crystal  case  method  remark  ε∞,⊥  high-frequency dielectric constant parallel to the c axis
wz-AlN with Sc on 41.7% of all cation sites, added plane by plane to adjacent (0001) layers  Al28Sc20N48 supercell, zero stress  r2SCAN+rVV10  this method missed its lab check  5.22  5.22
wurtzite GaN with Ca on 12.5% of the cation sites and Sn on 12.5% of the cation sites  stress-free, one quasi-random Ga36Ca6Sn6N48 cell  HSE  the same calculation in r2SCAN+rVV10 missed its lab check  5.38  5.50
wurtzite AlN with Ga on 66.7% of the cation sites  stress-free, one quasi-random Ga32Al16N48 cell  r²SCAN  the same calculation in r2SCAN+rVV10 missed its lab check  4.92  5.08
wurtzite AlN with Zn on 16.7% of the cation sites and Zr on 16.7% of the cation sites  (0001) film at -3% biaxial strain, one quasi-random Al32Zn8Zr8N48 cell  r2SCAN+rVV10  this method missed its lab check  5.26  5.47
hexagonal wurtzite AlN with a cation-site Be fraction of 2.08% and an anion-site O fraction of 2.08%  no applied stress, one SQS realization with cell contents Al47BeN47O  LDA  the same calculation in r2SCAN+rVV10 missed its lab check  4.42  4.63
wz-AlN with a cation-site Cr concentration of 16.7%  no applied stress, one SQS realization with cell contents Al40Cr8N48  r²SCAN  the same calculation in r2SCAN+rVV10 missed its lab check; the gap is narrow, which makes responses unsure  6.35  7.33
AlN (wurtzite), Ca content 12.5% and Si content 12.5% of cation sites  no applied stress, one SQS realization with cell contents Al36Ca6Si6N48  GGA-PBEsol  the same calculation in r2SCAN+rVV10 missed its lab check  4.82  4.97
wz-AlN with a cation-site Sc concentration of 25%  (0001) film, -1% biaxial strain, one Al36Sc12N48 SQS  r²SCAN  the same calculation in r2SCAN+rVV10 missed its lab check  4.75  4.97
wz-AlN with a cation-site La concentration of 16.7%  (0001) film, -1% biaxial strain, one Al40La8N48 SQS  r2SCAN+rVV10  this method missed its lab check  5.13  5.27
AlN (wurtzite), Mg content 8.33% and Si content 8.33% of cation sites  (0001) film, -1% biaxial strain, one Al40Mg4Si4N48 SQS  r²SCAN  the same calculation in r2SCAN+rVV10 missed its lab check  4.18  4.40
w-AlN with Zn at 18.8% of the metal sites and charge-balancing vacancies at 6.25% of the N sites  no applied stress, one SQS realization with cell contents Al39Zn9N45  r²SCAN  the same calculation in r2SCAN+rVV10 missed its lab check  4.51  4.82
wz-GaN with a cation-site B concentration of 4.17%  (0001) film, +3% biaxial strain, one Ga46B2N48 SQS  r²SCAN  the same calculation in r2SCAN+rVV10 missed its lab check  5.67  5.59
wurtzite GaN with Mg on 25% of the cation sites and Ti on 25% of the cation sites  stress-free, one quasi-random Ga24Mg12Ti12N48 cell  r²SCAN  the same calculation in r2SCAN+rVV10 missed its lab check  5.84  6.05
nonstoichiometric wurtzite-type Zn0.67Mg0.33O in which 2.08% of the oxygen positions are left empty and uncompensated  no applied stress, one SQS realization with cell contents Zn32Mg16O47  LDA  the same calculation in r2SCAN+rVV10 missed its lab check  4.09  4.18
wz-GaN with a cation-site Lu concentration of 33.3%  (0001) film, -2% biaxial strain, one Ga32Lu16N48 SQS  LDA  the same calculation in r2SCAN+rVV10 missed its lab check  6.20  6.36
wurtzite AlN with 16.7% Y on the cation sublattice, the Y atoms occupying only every other basal plane  Al40Y8N48 supercell, zero stress  r²SCAN  the same calculation in r2SCAN+rVV10 missed its lab check  4.78  4.76